Calculated properties

Calculations on Ba$_3$Sb$_2$Se$_7$ (C2/c, monoclinic) with r²SCAN+rVV10 yield an elastic constant C$_{11}$ of 46.4 GPa, an elastic constant C$_{12}$ of 10.9 GPa, an elastic constant C$_{13}$ of 10.6 GPa, an elastic constant C$_{22}$ of 57.0 GPa, an elastic constant C$_{23}$ of 12.3 GPa and an elastic constant C$_{33}$ of 54.7 GPa.

Calculations on ClGa$_3$Na$_4$O$_{12}$Si$_3$ (P-43n, cubic) with r²SCAN yield an elastic constant C$_{11}$ of 85.5 GPa, an elastic constant C$_{12}$ of 47.4 GPa and an elastic constant C$_{44}$ of 30.1 GPa.

Calculations on In$_2$MgO$_4$ (P4$_1$22, tetragonal) with r²SCAN yield an elastic constant C$_{11}$ of 248 GPa, an elastic constant C$_{12}$ of 85.0 GPa, an elastic constant C$_{13}$ of 132 GPa, an elastic constant C$_{33}$ of 204 GPa, an elastic constant C$_{44}$ of 82.5 GPa and an elastic constant C$_{66}$ of 34.5 GPa.

With r²SCAN+rVV10, we obtain for IrSr$_6$Zn (C2/m, monoclinic) an elastic constant C$_{46}$ of 0.2 GPa.

With r²SCAN, we obtain for HfMgNi$_4$ (F-43m, cubic) an elastic constant C$_{11}$ of 252 GPa, an elastic constant C$_{12}$ of 133 GPa and an elastic constant C$_{44}$ of 95.8 GPa.

With r²SCAN, we obtain for B$_4$NiSc (Pbam, orthorhombic) an elastic constant C$_{44}$ of 110 GPa, an elastic constant C$_{55}$ of 119 GPa and an elastic constant C$_{66}$ of 214 GPa.

With r²SCAN, we obtain for Au$_4$MgSnZn$_2$ (R-3m, rhombohedral) an elastic constant C$_{11}$ of 139 GPa, an elastic constant C$_{12}$ of 85.5 GPa, an elastic constant C$_{13}$ of 59.6 GPa, an elastic constant C$_{33}$ of 83.1 GPa, an elastic constant C$_{44}$ of 4.9 GPa and an elastic constant C$_{14}$ of -5.4 GPa.

Calculations on Ca$_5$Co$_2$O$_{12}$Sc$_2$ (C2, monoclinic) with r²SCAN+U yield an elastic constant C$_{44}$ of 56.4 GPa, an elastic constant C$_{55}$ of 95.0 GPa, an elastic constant C$_{66}$ of 66.6 GPa, an elastic constant C$_{15}$ of 57.0 GPa, an elastic constant C$_{25}$ of -2.8 GPa and an elastic constant C$_{35}$ of 18.9 GPa.

Calculations on Al$_8$CaCu$_4$ (I4/mmm, tetragonal) with r²SCAN yield an elastic constant C$_{11}$ of 201 GPa, an elastic constant C$_{12}$ of 60.5 GPa, an elastic constant C$_{13}$ of 52.9 GPa, an elastic constant C$_{33}$ of 212 GPa, an elastic constant C$_{44}$ of 71.9 GPa and an elastic constant C$_{66}$ of 78.6 GPa.

With r²SCAN, we obtain for Zr6FeNi (Amm2) an elastic constant C$_{11}$ of 137 GPa, an elastic constant C$_{12}$ of 84.8 GPa, an elastic constant C$_{13}$ of 91.3 GPa, an elastic constant C$_{22}$ of 159 GPa, an elastic constant C$_{23}$ of 58.3 GPa and an elastic constant C$_{33}$ of 138 GPa.

With r²SCAN, we obtain for BiFO$_3$Te (Pca2$_1$, orthorhombic) an elastic constant C$_{11}$ of 96.3 GPa, an elastic constant C$_{12}$ of 39.2 GPa, an elastic constant C$_{13}$ of 38.9 GPa, an elastic constant C$_{22}$ of 125 GPa, an elastic constant C$_{23}$ of 24.9 GPa and an elastic constant C$_{33}$ of 113 GPa.

Calculations on Au$_2$Cu$_9$Pd (P4/mmm, tetragonal) with r²SCAN yield an elastic constant C$_{11}$ of 214 GPa, an elastic constant C$_{12}$ of 139 GPa, an elastic constant C$_{13}$ of 142 GPa, an elastic constant C$_{33}$ of 212 GPa, an elastic constant C$_{44}$ of 88.6 GPa and an elastic constant C$_{66}$ of 83.3 GPa.

With r²SCAN, we obtain for AuF$_6$Ru (R-3, rhombohedral) (remark: elastically unstable) an elastic constant C$_{11}$ of 25.5 GPa, an elastic constant C$_{12}$ of 18.2 GPa, an elastic constant C$_{13}$ of 18.1 GPa, an elastic constant C$_{33}$ of 26.5 GPa, an elastic constant C$_{44}$ of -1.0 GPa and an elastic constant C$_{14}$ of -0.2 GPa.

With r²SCAN, we obtain for CoHfZr (Ima2, orthorhombic) an elastic constant C$_{11}$ of 192 GPa, an elastic constant C$_{12}$ of 64.0 GPa, an elastic constant C$_{13}$ of 63.4 GPa, an elastic constant C$_{22}$ of 173 GPa, an elastic constant C$_{23}$ of 146 GPa and an elastic constant C$_{33}$ of 172 GPa.

With r²SCAN+rVV10, we obtain for BaBi$_2$CaZn (Cmc2$_1$, orthorhombic) an elastic constant C$_{11}$ of 80.9 GPa, an elastic constant C$_{12}$ of 32.8 GPa, an elastic constant C$_{13}$ of 19.5 GPa, an elastic constant C$_{22}$ of 68.2 GPa, an elastic constant C$_{23}$ of 15.1 GPa and an elastic constant C$_{33}$ of 57.1 GPa.

Calculations on Ag$_3$PtSr$_2$ (Cm, monoclinic) with r²SCAN yield an elastic constant C$_{46}$ of 4.4 GPa.